Computed values

formula	system	functional	remark	⁹¹Zr dipolar hyperfine term T (A∥ = a$_{iso}$ + 2T) [MHz]
monoclinic zirconia	palladium incorporated on the zirconium sublattice, charge +1, spin 1/2, about C1 symmetry, nucleus: Zr with 7 O at 2.03 to 2.39 Å, 2.39 Å from the atom with the most spin	PBEsol on HSE06 geometries	hardly checked against measurements for such a metal; a lower, rearranged state exists; the isotropic part lacks core polarization	0.27